DFT results

| Formula | Space group | System | Theory | Remark | Result | measured |
|---|---|---|---|---|---|---|
| Pa2AlC2 (protactinium aluminum carbide) | #62 | - | r²SCAN | - | ΔE_f -0.3 eV/atom | - |
| Co2Sb2O5 | I41/a | - | r²SCAN+U+rVV10 | - | density 5.94 g/cm³ | - |
| BaNb5O8 | P4/m | - | r²SCAN | - | cell volume per atom 13 Å³ per atom | - |
| NiW2O7 | P21 | - | r²SCAN+U+rVV10 | the magnetic order is undecided | magnetization M 0.2 μ_B/atom | - |
| CdBr2Cl3 | P-1 | start: HSE06 | GW (G0W0@HSE06) | - | calculated VBM–CBM gap 4.4 eV | - |
| KBaFe3CoAs4 | Ccc2 | double counting: fixed, bands: r2scan, kelvin: 600 | r²SCAN+DMFT at 600 K with a fixed double counting | - | magnetic-ion contribution to the states at the poorer edge of the DMFT gap (0 if there is no gap or a wide band sets it) 0.00 % | - |
| NiNb2N4 (nickel niobium nitride) | #227 | - | r²SCAN | - | maximum local moment m_max 1.51 μB; J_s 0.00 T; abs((N_↑ − N_↓)/(N_↑ + N_↓)) at E_F 0.00 %; energy of the lowest non-ferromagnetic order relative to the ferromagnetic state -5 meV per magnetic atom | - |
| ordered Mg0.6Cd0.4O | #11 | - | PET-MAD, harmonic, on a structure that the potential relaxed and DFT didn't | - | minimum optical mode frequency at Γ from a machine-learning force field (MLFF, imaginary modes negative) 17 1/cm; ω_max(Γ) (MLIP, no LO-TO splitting) 699 1/cm; lowest phonon frequency at cell-doubling wavevectors from a machine-learning potential (negative if imaginary) 9 1/cm; frequency of the most unstable phonon mode with a machine-learned interatomic potential (negative, or 0 if all modes are stable) 0 1/cm; phonon ω_max (MLIP) 699 1/cm; ⟨ω_ph⟩ (ML potential) 328 1/cm | - |
| BFeSe3 | #12 | - | r²SCAN+rVV10 | - | maximum local moment m_max 2.87 μB; J_s 0.00 T; abs((N_↑ − N_↓)/(N_↑ + N_↓)) at E_F 0.00 %; energy of the lowest non-ferromagnetic order relative to the ferromagnetic state -18 meV per magnetic atom | - |
| KY2NiO4 (potassium yttrium nickel oxide) | #12 | - | r²SCAN+U | - | cell volume per atom 16 Å³ per atom | - |
| CGaN3Zn | #31 | - | r²SCAN+rVV10 | - | cell volume per atom 12 Å³ per atom | - |
| Ag2InO6Sb | #73 | - | r²SCAN+rVV10 | - | maximum local moment m_max 0.44 μB; J_s 0.00 T; energy of the lowest non-ferromagnetic order relative to the ferromagnetic state -25 meV per magnetic atom | - |
| YAlB2O6 | C2/c | - | r²SCAN, harmonic | - | softest optical mode frequency at the Γ point (r2SCAN, negative for an unstable mode) 106 1/cm; highest optical phonon frequency at the Gamma point calculated with r2SCAN without LO/TO splitting 1090 1/cm; lowest r2SCAN vibrational frequency among modes that double the unit cell (negative for an imaginary mode) 100 1/cm; r2SCAN most negative phonon frequency (0 if no imaginary modes) 0 1/cm; r²SCAN maximum phonon frequency ω_max 1230 1/cm; mode-averaged phonon frequency ω_avg from the r2SCAN meta-GGA 552 1/cm | - |
| ordered NiGa0.5Al1.5O4 | #91 | - | r²SCAN | - | modulus of rigidity (G) 112 GPa | - |
| hollandite-type KO8Ru4 | - | - | r²SCAN | - | density 6.17 g/cm³; decomposition energy ΔE_d (compound minus competing phases) -5 meV per atom; cohesion energy 5.01 eV/atom; N(E_F) 0.30 per eV per atom | - |
| CeAgCl6 | P21/c | - | r²SCAN+U | - | maximum local moment m_max 0.37 μB; J_s 0.00 T; energy of the lowest non-ferromagnetic order relative to the ferromagnetic state -2 meV per magnetic atom | - |
| InVO3 (indium vanadium oxide) | #5 | - | r²SCAN+U | the magnetic order is undecided | magnetization M 0.3 μ_B/atom | - |
| Ca3Co2O5 (calcium cobalt oxide) | #10 | - | r²SCAN+U | - | calculated min. direct gap 2.90 eV | - |
| BeN2Si | #166 | - | r²SCAN | - | density 3.89 g/cm³; decomposition energy ΔE_d (compound minus competing phases) 555 meV per atom; cohesion energy 5.36 eV/atom | BeN2Si (wurtzite, P63mc): density 3.24 g/cm³ (calculated from lattice parameters, X-ray) |
| ClPSi3 | #31 | - | diffusion Monte Carlo on cohesion (with LDA's fixed nodes) | - | DMC atomization energy per atom 4.13 eV/atom | - |
| Ga3MoO6 (gallium molybdenum oxide) | #164 | - | r²SCAN+rVV10 | - | cell volume per atom 11 Å³ per atom | - |
| Ba4BiFe5O13 | P63mc | (0001) surface | r²SCAN | may be polar | surface energy σ 0.9 J m⁻² | - |
| ordered MnGe0.5Si0.5 | #4 | - | GGA-PBEsol | - | ΔE_f -0.3 eV/atom | - |
| Ti3MoN5 (titanium molybdenum nitride) | #11 | - | r²SCAN | - | cell volume per atom 10 Å³ per atom | - |